DFT results

DFT-PBE run on AuCdSn2 (P-3m1) finished: ρ_calc = 8.687 g/cc, ⟨dNN⟩ = 2.882 Å, lattice parameter a = 4.582 Å, c-axis lattice parameter = 5.749 Å, ⟨d⟩ from the Cd site to its 8 NNs = 3.083 Å
DFT (r2SCAN) run on CuAu-ordered In0.5Ga0.5Sb finished: V/N = 32.0 Å³ per atom
PW91 run on Mg2CdZnO4 (P4/mmm) finished: calculated band gap = 0.18 eV
PET-OMAD-S (machine-learned potential) run on PbSnNa2I6 (#123), at 3 GPa finished: lowest zone-center optical phonon frequency (negative if imaginary) = -74.68 cm^-1
PET-OMAD-S (machine-learned potential) run on GaAlAsSb (R3m), +1.5% uniaxial strain along [0001] finished: E(ε) − E(0) = 1.730 meV/atom, uniaxial stress (tension positive) = 1.443 GPa
SevenNet-0+D3(BJ) (machine-learned potential) run on ordered In0.5Al0.5As0.5Sb0.5 (#25), ε_biax = -0.75% in the (100) plane finished: E(ε) − E(0) = 0.845 meV/atom, ⟨σ∥⟩ (tension positive) = -0.630 GPa
hybrid DFT (HSE06) run on ordered Sc0.25Al0.25In0.5N (#10), ε_biax = +1% in the (001) plane finished: calculated lowest direct bandgap = 2.120 eV
DFT-PBEsol run on Zn3CaO4 (#12) (remark: doubtful) finished: hole conductivity effective mass (directional harmonic mean) = 0.836 m_0